Simulation summary

| formula | symmetry | case | method | remark | result |
|---|---|---|---|---|---|
| (100)-oriented MnFe3 surface | I4/mmm | 6.9 Å thick layer | GGA-PBEsol | doubtful | mean NN distance 2.393 Å; film thickness measured between the outermost atomic centers 5.342 Å; shortest interatomic distance d_min 2.346 Å |
| Pd5Au7 | C2/m | (100) surface, 6.4 Å film | r²SCAN | - | mean NN distance 2.802 Å; film thickness measured between the outermost atomic centers 4.888 Å; shortest interatomic distance d_min 2.731 Å |
| (100)-oriented BaAgSb surface | I4_1md | 4.7 Å thick layer | r²SCAN | - | mean NN distance 2.928 Å; film thickness measured between the outermost atomic centers 4.211 Å; shortest interatomic distance d_min 2.703 Å |
| (010)-oriented ordered K0.5Na0.5C surface | Pnma | 8.2 Å thick layer | HSE | - | mean NN distance 1.967 Å; film thickness measured between the outermost atomic centers 6.087 Å; shortest interatomic distance d_min 1.253 Å |
| (100)-oriented Rb2AgNbSe4 surface | Fddd | 7.5 Å thick layer | GGA-PBEsol | - | mean NN distance 2.669 Å; film thickness measured between the outermost atomic centers 6.970 Å; shortest interatomic distance d_min 2.332 Å |
| (100)-oriented Ta4Mo surface | I4/m | 14.6 Å thick layer | r²SCAN | - | mean NN distance 2.728 Å; film thickness measured between the outermost atomic centers 13.52 Å; shortest interatomic distance d_min 2.687 Å |
| (0001)-oriented CoNi2 surface | P-3m1 | 12.0 Å thick layer | GGA-PBEsol | - | mean NN distance 2.433 Å; film thickness measured between the outermost atomic centers 9.967 Å; shortest interatomic distance d_min 2.424 Å |
| (010)-oriented Cs2TlAs surface | P2_1/m | 5.0 Å thick layer | HSE | - | mean NN distance 3.139 Å; film thickness measured between the outermost atomic centers 4.173 Å; shortest interatomic distance d_min 2.822 Å |
| Sc2CF2 | P-3m1 | sheet, 1 layer | HSE06+D3 | - | mean NN distance 2.213 Å; thickness d from the bottommost to the topmost atom 4.790 Å; a-axis length 3.262 Å |
| (101)-oriented rutile magnesium difluoride surface | P4_2/mnm | 12.8 Å thick layer | HSE | - | mean NN distance 1.961 Å; film thickness measured between the outermost atomic centers 11.66 Å; shortest interatomic distance d_min 1.893 Å |
| LaCu2 | - | thin film exposing the (110) face, around 13 angstroms thick, outermost copper swapped out for gold | GGA-PBEsol | - | mean NN distance 2.615 Å; thickness d from the bottommost to the topmost atom 11.26 Å; nearest-neighbour separation between a substitutional atom and the host film 2.514 Å |
| (001)-oriented Rh2MoO6 surface | P4_2/mnm | 18.0 Å thick layer | r²SCAN | - | mean NN distance 1.924 Å; film thickness measured between the outermost atomic centers 16.43 Å; shortest interatomic distance d_min 1.799 Å |
| Y6GaAs2 | - | (10-10) film, about 14 Å thick (on the ordered crystal's own axes), with La for the outermost Y | GGA-PBEsol | - | mean NN distance 2.904 Å; thickness d from the bottommost to the topmost atom 12.32 Å; nearest-neighbour separation between a substitutional atom and the host film 2.958 Å |
| GaB2P3 | Imm2 | (100) surface, 5.1 Å film | HSE | - | mean NN distance 2.006 Å; film thickness measured between the outermost atomic centers 3.992 Å; shortest interatomic distance d_min 1.919 Å |
| HfPtSe3Te | Cm | sheet, 2 layers | r2SCAN+D3(BJ) | - | mean NN distance 2.569 Å; thickness d from the bottommost to the topmost atom 9.763 Å; avg. interlayer spacing 6.317 Å |
| (100)-oriented tetragonal perovskite SrNbO3 surface | I4/mcm | 8.5 Å thick layer | r²SCAN | - | mean NN distance 2.080 Å; film thickness measured between the outermost atomic centers 7.627 Å; shortest interatomic distance d_min 1.872 Å |